First-principles data

SrTlO6Br (P312) | DFT (PBEsol) (remark: doubtful) | one-third of the trace of the high-frequency dielectric tensor 4.366 | long-wavelength index of refraction (isotropic average) 2.090
AuK3O2TeTl2 (No. 115) | r2SCAN+D3(BJ)-ATM (remark: doubtful) | one-third of the trace of the high-frequency dielectric tensor 5.749 | long-wavelength index of refraction (isotropic average) 2.398